DFT results

Compound; Space group; System; Method; Remark; Result; experiment
delafossite YCuO2; R-3m; neutral Y vacancy defect, Y-rich regime; r2SCAN meta-GGA; -; formation energy 11.22 eV; -
SnSe1.259Te0.741; P-3m1; random alloy; r2SCAN+rVV10; -; formation energy -0.32 eV per atom; -
MnSnSb; Fmmm; (001) surface, terminated by a half layer of Sn, with Sb beneath; r2SCAN meta-GGA; -; moment within spheres of topmost atoms (Mn) 3.84 μB; -
CsCl-type BaS; -; (211) surface, BaS-terminated, with BaS beneath, from the bulk band edges; HSE06 hybrid DFT; -; electron affinity 2.18 eV; BaS (cubic, Fm-3m): electron affinity = 0.84 eV (800 K)
Rb2HfSb2O6; C2/m; -; r2SCAN+rVV10; -; "energy above hull 60 meV/atom; cohesive energy 5.03 eV/atom; density 5.19 g/cm³; formation energy with spin-orbit coupling -2.207 eV/atom"; -
Mg2CdZnS4; I-42m; Li on Mg's site; r2SCAN with HSE06 band edges; -; "transition level above valence band (0/-1) 0.86 eV; transition level below conduction band (0/-1) 2.60 eV"; -
SnPO3F; P21/c; interstitial F; HSE06 hybrid DFT; -; "transition level above valence band (+1/-1) 1.75 eV; transition level below conduction band (+1/-1) 2.71 eV"; -
Mg3Al14O24; Cm; substitutional Li on the Mg site, Wyckoff 2a (0, 0, 0), at the chemical potential limit that most favors the defect; r2SCAN with HSE06 band edges; further charges may be stable; formation energy with Fermi level in mid gap -0.29 eV; -
ordered CdBr0.5Cl1.5; Pm; -; r2SCAN+rVV10; -; "layer spacing in the crystal 5.97 Å; shortest contact between layers 3.70 Å"; -
Ag2Ga2Te3Se; C2; hole trapped by its own lattice distortion; r2SCAN+rVV10; no self-trapped carrier was found; trapping energy 0.00 eV; -
alpha-NaNH2; -; (111) surface, H-terminated, with H and N beneath; r2SCAN meta-GGA; -; tensile surface stress averaged over directions 0.1 N/m; -
rutile SnO2; P42/mnm; Nb on Sn's site next to a vacancy of Sn; HSE06 hybrid DFT; "Nb_Sn–v_Sn(+1) can rearrange into a lower defect; the host may rearrange around Nb_Sn–v_Sn(+1); Nb_Sn–v_Sn can rearrange into a lower defect; shallow levels aren't counted"; highest stable charge 1 e; -
Rb2Cu2TiS4; P42/mcm; N on S's site; r2SCAN with HSE06 band edges; -; emission width at 300 K (electron capture at charge 0) 0.34 eV; -
ZnAlAsSe; R3m; F on Se's site, in the growth that favours it most; r2SCAN with HSE06 band edges; -; formation energy with Fermi level in mid gap 1.78 eV; -
Ca2B6O11; P21/c; substitutional C on the O site, Wyckoff 4e, x = 0.11, y = 0.64, z = 0.03; HSE06 hybrid DFT; further charges may be stable; "transition level above valence band (0/-1) 3.53 eV; transition level below conduction band (0/-1) 3.99 eV; transition level above valence band (-1/-2) 5.15 eV; transition level below conduction band (-1/-2) 2.37 eV"; -
Sc2Mo3O12; Pbcn; Tb on Sc's site, in the growth that favours it most; r2SCAN with HSE06 band edges; further charges may be stable; formation energy with Fermi level at valence band top (charge 0) 0.20 eV; -